compound  symmetry  system  functional  remark  result
Ca3In2Al  P4/mmm, no. 123  -  PET-MAD-S 1.6 (machine-learned potential)  without LO-TO splitting  top zone-centre optical mode 213 1/cm
YGaAs2  P-4m2, no. 115  -  AM05  doubtful: the cell is unstable against strain in DFT  c11 81.28 GPa; c12 26.38 GPa; c13 45.71 GPa; c33 94.57 GPa; c44 -12.99 GPa
IrRh2Al4  Cmmm, no. 65  -  PET-OMat-S (machine-learned potential)  -  GH 80.58 GPa; Young's modulus (Voigt–Reuss–Hill average) 207.6 GPa; ν_VRH 0.288; polycrystalline longitudinal sound velocity 5.829 km/s; transverse wave speed cT in a polycrystalline solid 3.179 km/s; θD^el 427.6 K
wurtz-kesterite Cu2ZnSiS4  -  +0.75% biaxial strain in the (001) plane  r²SCAN+D4  -  elastic strain energy 1.011 meV/atom; average in-plane stress (σxx + σyy)/2 (tensile > 0) 1.216 GPa
Ga2Te2Se  Cm, no. 8  -  PET-OMAD-S+D3(BJ) (machine-learned potential)  doubtful: the cell and its end members may not have kept one structure  enthalpy of mixing ΔH_mix from the C2/m end members Ga2Se3 and Ga2Te3 19.01 meV/atom
SbPO2F6  P-1, no. 2  -  PBE0+SOC  -  calculated energy band gap 7.72 eV
Hf4RhCu  P4/mmm, no. 123  -  DFT (PBEsol)  -  frequency of the lowest Γ-point optical mode (negative values denote imaginary frequencies) 57.00 1/cm; ab-plane electron-phonon resistivity at room temperature 20.03 μΩ-cm; phonon contribution to the c-axis resistivity at room temperature 42.19 μΩ-cm; λep 0.294; electron mean free path at room temperature 7.230 nm
TiVWSi6  Fmm2, no. 42  -  HSE12s  -  DOS within ~0.2 eV of EF 0.229 states/eV per atom